Simulation summary

Compound, Space group, System, Functional, Remark, Result
InCl3 adsorbed on bare TiN(100), -, "coverage 0.86 per nm², intact", rev-vdW-DF2, "partly dissociated, with a bond stretched by over 18%", shortest Cl-Ti bond length between adsorbate and surface 2.45 angstrom
β-Si3N4, P63/m, "Se on N's site, on the N site with 3 Si neighbours at a mean 1.74 Å, net spin 1 μB at charge -2 and 0 μB at charge -3", r²SCAN, it has rearranged away from the named sites; one charge is never the lowest (negative U); this method missed its lab check, (2-/3-) charge transition level above the VBM 3.87 eV; (2-/3-) charge transition level below the CBM 1.12 eV
adsorbed BH on Ir(111), -, -, rev-vdW-DF2, -, minimum adsorbate–surface B–Ir distance 2.11 angstrom; B-H bond length of the adsorbed species 1.20 angstrom
"a 5-atom Sn cluster on Si(111), with one H on each top Si atom", -, "lowest form found, unreacted with the surface", r2SCAN+rVV10, this method missed its lab check; rests on an intact structure that is metastable against reacting with the surface, "energy per atom to break the cluster up completely into isolated adatoms on the surface 1.77 eV; adatom detachment energy (one atom, final state an isolated adatom) 2.46 eV; energy released per atom on forming the adsorbed cluster from free gas-phase atoms (positive if exothermic) 2.57 eV; energy required to break up into separate 3- and 2-atom clusters on the surface 3.50 eV"
"reaction of SiH2(SiH3)-SiH3 with H2O2/HCl in water (Si-Si bond oxidation, silicon cluster model)", -, "one-step oxidation mechanism, with 3 additional explicit waters, etchant as a preformed complex at 1 M", LC-ωPBE-D3(BJ)/SMD//B3LYP-D4, this method missed its lab check, "G(reactant complex) − G(separated reactants) at 25 °C 27.9 kJ mol⁻¹; Gibbs energy of the transition state relative to the separated reactants (2 Si-O bonds form, Si-Si breaks, O-O breaks and H transfer, 25 °C) 165.1 kJ/mol; Gibbs energy ΔG of the post-reactive complex relative to the reactants at infinite separation (25 °C) -461.9 kJ mol⁻¹"
CsCl-type RuAl(110) / about 10 Å of melt-quenched Ti3SiN4 / CsCl-type RuAl(110) junction, -, "mean of 3 small samples, listed from the bottom up, close-packed rows parallel", r2SCAN + Landauer transport, this method missed its lab check on sharp joins of pure metals; a learned potential made the glass, resistance–area product (RA) 10.1 fΩ m²
"electron-induced cleavage of a free SiCl(NH3) molecule into neutral SiCl, the NH3⁺ fragment ion and 2 outgoing electrons", -, -, r2SCAN-D4//ωB97X-D3(BJ), not checked against measurements, 0 K thermochemical limit for the reaction 10.89 eV
8-layer WSe2 with AbA BcB CaC AbA BcB CaC AbA BcB stacking, -, "site order: bottom to top, uppercase = anion", HSE06 on r2SCAN+rVV10 geometries, not checked against measurements, projected weight of the lowest-energy conduction band state on layer 3 from the bottom 27 %; projected weight of the lowest-energy conduction band state on layer 4 from the bottom 12 %; projected weight of the lowest-energy conduction band state on layer 5 from the bottom 4 %; projected weight of the lowest-energy conduction band state on layer 6 from the bottom 1 %; projected weight of the lowest-energy conduction band state on layer 7 from the bottom 0.00 %; projected weight of the lowest-energy conduction band state on layer 8 from the bottom 0.00 %
near-interface H_i at the Al0.25Ga0.75N(0001)/Al2O3 interface, -, "a-Al2O3/Al0.25Ga0.75N(0001) (Ga face) interface 1, 3.8 Å into the a-Al2O3, 1 O bonded at q = +1, 2 Al bonded at q = -1", HISS, one site in one model; shallow levels aren't counted; its depth differs with its charge, stable charge state at the VBM of Al0.25Ga0.75N 1 e; lowest-energy charge state with the Fermi level at the Al0.25Ga0.75N CBM -1 e
monoclinic HfO2, P21/c, "O self-interstitial, charge +1, spin 1/2, about C1 symmetry, nucleus: Hf with 7 O at 2.05 to 2.26 Å, 3.22 Å from the atom with the most spin", PBEsol on HSE06 geometries, -, atomic spin population (Voronoi partitioning) 0.001 electrons
bare (110) face of molybdenum, -, "reaction MoO2Cl2 → MoOCl2* + O* at a full inhibitor layer of butanoic acid (bound by nPrCOOH → C4H7O* + O* + ½ H2; 3.9 per nm²), simulation cell cross-section 1.54 nm²", optB88-vdW//r2SCAN+rVV10, "not checked against measurements; the inhibitors move aside, over an unknown barrier", "reaction energy before product desorption, relative to the separated reactants -2.19 eV"
cubic Y2O3, Ia-3, "Y-site W, at the 8a Wyckoff position with 6 O nearest neighbours, average distance 2.28 Å", DD-RSH-CAM, -, "nearest-neighbour distance dNN of W (neighbour: O), charge +3 1.93 angstrom; Δr(W) from the lattice site, q = +3 0.00 angstrom; nearest-neighbour distance dNN of W (neighbour: O), charge +2 2.00 angstrom; Δr(W) from the lattice site, q = +2 0.00 angstrom; nearest-neighbour distance dNN of W (neighbour: O), charge +1 2.06 angstrom; Δr(W) from the lattice site, q = +1 0.00 angstrom"
"the aqueous conversion of [Ru(C3H3O4)(H2O)4]²⁺ (octahedral, doublet, ligand bound by 2 carboxyl O, protonated at carboxyl O) to [Ru(C3H3O4)(H2O)5]²⁺ (octahedral, doublet, ligand bound by 1 carboxyl O, protonated at carboxyl O)", -, "balanced by liquid water; ligand, in any protonation state: malonate", ωB97M-V/SMD//B3LYP-D4 with no outer waters, not checked against measurements, standard Gibbs free energy change at 25 °C 0.6 kJ mol⁻¹
gas-phase bond fission of SiCl2(NCO) yielding SiCl(NCO) + Cl, -, -, CCSD(T)//ωB97X-D3(BJ), not checked against measurements, D_0 2.82 eV
"model native oxide of Cu: Cu2O(100), bridging OH coverage 5.6 per nm²", -, "reaction CoCp(CO)2 → C7H4CoO2* + H* (by C-H scission; CoCp(CO)2 = dicarbonyl(cyclopentadienyl)cobalt), simulation cell cross-section 1.43 nm²", r2SCAN+rVV10, this method missed its lab check on barriers, reaction barrier from the adsorbed state 1.33 eV; transition-state energy relative to the separated reactants 0.53 eV
amorphous SiO2 slab with 4.1 Si-bound CH3 groups per nm² of surface, -, "etch step (*O)3Si(CH3) + HF(g) + NH3(g) → (*O)2SiF(CH3) + *OH + NH3(g) (HF breaking the Si-O back bond, with NH3 as the proton's relay), Si site with initial Si-O bond lengths of 1.61, 1.64 and 1.66 Å and Si-C of 1.84 Å, cleavage of the 1.66 Å bond, 1.45 nm² surface cell", HSE06-D3(BJ)//r2SCAN+rVV10 with a ωB97M-V cluster correction, r2SCAN+rVV10 missed its lab check on barriers; a better way to the gas may need less; may include the release of crowding strain; one patch of a glass that a learned potential made; one site of one small amorphous model, "overall activation energy (maximum energy rise from any state to any later state, desorption included) 0.70 eV"
dissociation of adsorbed CH3 into CH2* and H* on Si-terminated TaSi2(10-12), -, -, harmonic transition-state theory on rev-vdW-DF2, this method missed its lab check on barriers; the surface itself rearranges, "log10 of the site-normalized backward rate constant in s⁻¹ at unit coverages, 300 °C 7.9"
"MeOH adsorbed on fluorinated bixbyite In2O3(111), with 3.4 bridging F per nm²", -, molecularly adsorbed at 0.56 per nm², r2SCAN+rVV10, -, E_def(surface) 0.18 eV; deformation energy of the adsorbate 0.05 eV; interaction energy of adsorbate and substrate frozen in their adsorbed geometries -1.56 eV; change in nonlocal dispersion energy on adsorption -0.19 eV; adsorption ΔZPE 0.07 eV; largest harmonic wavenumber of the adsorbed species 3183 cm-1
Pt2Mo-type Ni2V, -, -, r2SCAN with spin–orbit coupling, not checked against measurements, "resistivity–mean free path product for transport along a, constant-λ approximation 4.22 ×10⁻¹⁶ Ω m²; ρλ along the b axis at constant λ 6.62 ×10⁻¹⁶ Ω m²; ρλ along the c axis at constant λ 19.9 ×10⁻¹⁶ Ω m²; product of bulk resistivity and electron mean free path, averaged over current directions, with constant mean free path 6.85 ×10⁻¹⁶ Ω m²"
5-layer stack of MoS2 in AbA BcB CaC AcA CbC stacking, -, "site order: bottom to top, uppercase = anion", DFT-LDA, not checked against measurements, "vertical distance between the adjacent surface atomic planes of layers 1 and 2, counted from the bottom 2.892 angstrom; vertical distance between the adjacent surface atomic planes of layers 2 and 3, counted from the bottom 2.896 angstrom; vertical distance between the adjacent surface atomic planes of layers 3 and 4, counted from the bottom 2.928 angstrom; vertical distance between the adjacent surface atomic planes of layers 4 and 5, counted from the bottom 2.895 angstrom"
cubic perovskite TiSrO3, -, Sr-site Zr, DD-RSH-CAM, less sure for a partly filled d or f shell, (2+/1+) charge transition level above the VBM 3.87 eV; (2+/1+) charge transition level below the CBM 0.40 eV
the (011) twin boundary in MnP-type NiSi, -, -, r²SCAN, not checked against measurements, interfacial work of separation 3.16 J/m²
ordered Hf0.5Zr0.5O2, Cmmm, P at an interstitial site, HSE, a lower state may be missing; the host's gap may be too narrow; this method missed its lab check, (3+/1-) charge transition level above the VBM 3.88 eV; (3+/1-) charge transition level below the CBM 1.44 eV; (1-/3-) charge transition level above the VBM 4.02 eV; (1-/3-) charge transition level below the CBM 1.30 eV
reaction CN* → C* + N* on Al/Ni-terminated NiAl(110) precovered with 10.7 O per nm², -, cell cross-section 0.94 nm^2, RPBE//rev-vdW-DF2, not checked against measurements; the surface itself rearranges, ΔE_rxn (species adsorbed separately) 0.22 eV
amorphous In-Ga oxide (In:Ga = 2:1), -, "In atom (bonded to 5 O at 2.02 to 2.22 Å), defect-free, quenched sample 1", r2SCAN with semicore states, "such values missed their lab check, which had only other elements; a learned potential made the glass", quadrupole coupling constant C_Q of ¹¹⁵In 309 MHz
bare α-Al2O3(0001), -, "C atom (bonded to 3 H and Si; C-Si 1.85 Å) of intact adsorbed SiMe2(NMe2)2, coverage 0.73 per nm²", r2SCAN on r2SCAN+rVV10 geometries, "at best metastable, as a reacted form is lower", "ground-state partial charge on C from Bader analysis -0.80 e; Bader charge of C with the core hole (hole charge included) -1.46 e; screening electrons gained by the adsorbate with the core hole (Bader count, which overstates charge transfer) 0.09"
gas-phase dissociation C2HF3⁻ → CF2=CH⁻ + F, -, parent molecule: trifluoroethylene, ωB97M-V//ωB97X-D3(BJ), not checked against measurements; the ion is at best metastable, dissociation energy D_0 2.63 eV
the gas-phase dissociative ionization e⁻ + C5F12 → CF3CF2CFCF2CF3⁺ (rearranged) + F + 2 e⁻, -, parent molecule: perfluoropentane, r2SCAN-D4//ωB97X-D3(BJ), -, 0 K thermochemical limit for the reaction 13.99 eV
"hydrogen-occupied oxygen vacancy (one H) in a-In-Ga-Zn-O, metal atomic ratio In:Ga:Zn = 3:2:1", -, "q = -1, H–In = 1.69 Å, nearest O at 2.07 Å from H", r²SCAN, a learned potential made the glass; this method's wavenumbers just missed their lab check, highest harmonic vibrational frequency of H 1963 cm-1; Bader charge on H -0.33 e
gas-phase dissociation 4-NCC6H4NH2⁺ → C6H6N⁺ (SMILES Nc1cc[c]cc1) + CN, -, parent molecule: 4-aminobenzonitrile, ωB97M-V//ωB97X-D3(BJ), not checked against measurements, dissociation energy D_0 5.62 eV
the gas-phase addition MoO2Cl2 + HCHO → Mo(HCOO)(OH)Cl2, -, -, PBE0-D3(BJ)//ωB97X-D3(BJ), not checked against measurements, enthalpy change from the isolated reactants to the transition state of step 2 of 2 on the S = 1 surface at 298 K 204.2 kJ mol⁻¹
amorphous In-Ga-Zn oxide (In:Ga:Zn = 1:3:6), -, "O atom (neighbours Zn at 1.90 Å (which has 4 O), Zn at 2.01 Å (4 O), Zn at 2.06 Å (5 O), In at 2.14 Å (5 O); 5.07 Å from the defect) at interstitial H (charge 0; as H on metal; nearest metals Zn at 1.7 Å, Zn at 1.7 Å, Zn at 2.8 Å, Zn at 3.0 Å and Zn at 3.1 Å)", r²SCAN, a learned potential made the glass; the structure isn't a minimum in HSE06; this form is never the stable one in HSE06, site-projected s spin magnetisation (PAW sphere) 0.002 electrons; np↑ − np↓ within the atomic PAW sphere 0.087 electrons